| compound | system | method | breaking Ir–Cl bond length [angstrom] | Ir–Cl Mayer BO (bond being broken) | breaking Al–C bond length [angstrom] | Al–C Mayer BO (bond being broken) | bond-forming Ir···C distance [angstrom] | Mayer bond index for the forming Ir-C bond |
|---|---|---|---|---|---|---|---|---|
| the transition state of the gas-phase ligand exchange IrCl(CO)3 + Al(C2H5)3 → Ir(C2H5)(CO)3 + Al(C2H5)2Cl | singlet path | ωB97X-D3(BJ) | 2.47 | 0.46 | 2.19 | 0.68 | 2.35 | 0.32 |